Calculations on amorphous Si67Al33 oxynitride with 56% N with r2SCAN with HSE06's shift (remark: a learned potential made the glass) yield a calculated Tauc gap of 5.05 eV and a n (λ = 633 nm) of 1.845. With r2SCAN with HSE06's shift, we obtain for amorphous 38.9In<sub>2</sub>O<sub>3</sub>–33.3SnO<sub>2</sub>–27.8WO<sub>3</sub> (mol%) (remark: a learned potential made the glass) a calculated Tauc gap of 3.36 eV and a n (λ = 633 nm) of 2.111. With r2SCAN with HSE06's shift, we obtain for amorphous Si68Sr32 oxynitride with 68% N (remark: a learned potential made the glass) a calculated Tauc gap of 4.34 eV and a n (λ = 633 nm) of 1.905. Calculations on amorphous Al67Ti33 oxide with r2SCAN with HSE06's shift (remark: a learned potential made the glass) yield a calculated Tauc gap of 4.26 eV and a n (λ = 633 nm) of 1.948. Calculations on amorphous 60.1HfO<sub>2</sub>–26.6Al<sub>2</sub>O<sub>3</sub>–13.3La<sub>2</sub>O<sub>3</sub> (mol%) with r2SCAN with HSE06's shift (remark: a learned potential made the glass) yield a calculated Tauc gap of 5.72 eV and a n (λ = 633 nm) of 1.947. With r2SCAN with HSE06's shift, we obtain for amorphous 57.1SiO<sub>2</sub>–14.3P<sub>2</sub>O<sub>5</sub>–28.6TiO<sub>2</sub> (mol%) (remark: a learned potential made the glass) a calculated Tauc gap of 4.61 eV and a n (λ = 633 nm) of 1.652. Calculations on a-SiO<sub>0.528</sub>N<sub>0.981</sub> with r2SCAN with HSE06's shift (remark: a learned potential made the glass) yield a calculated Tauc gap of 5.15 eV and a n (λ = 633 nm) of 1.840. Calculations on a-Zr<sub>0.53</sub>Hf<sub>0.4</sub>La<sub>0.07</sub>O<sub>0.786</sub>N<sub>0.786</sub> with r2SCAN with HSE06's shift (remark: a learned potential made the glass) yield a calculated Tauc gap of 3.01 eV and a n (λ = 633 nm) of 2.576. Calculations on amorphous 85.7HfO<sub>2</sub>–5.7Y<sub>2</sub>O<sub>3</sub>–4.6La<sub>2</sub>O<sub>3</sub>–4Al<sub>2</sub>O<sub>3</sub> (mol%) with r2SCAN with HSE06's shift (remark: a learned potential made the glass) yield a calculated Tauc gap of 5.58 eV and a n (λ = 633 nm) of 2.045. With r2SCAN with HSE06's shift, we obtain for amorphous Sb28Ge16Se29Te27 (remark: a learned potential made the glass; this method failed a lab check: Tauc gap, between like materials) a calculated Tauc gap of 0.774 eV. With r2SCAN with HSE06's shift, we obtain for amorphous 39.6HfO<sub>2</sub>–29.2SiO<sub>2</sub>–27.1ZrO<sub>2</sub>–4.2Ta<sub>2</sub>O<sub>5</sub> (mol%) (remark: a learned potential made the glass) a calculated Tauc gap of 5.34 eV and a n (λ = 633 nm) of 1.940. Calculations on amorphous 61.1TiO<sub>2</sub>–25.7Al<sub>2</sub>O<sub>3</sub>–13.2Ta<sub>2</sub>O<sub>5</sub> (mol%) with r2SCAN with HSE06's shift (remark: a learned potential made the glass) yield a calculated Tauc gap of 4.13 eV and a n (λ = 633 nm) of 2.100.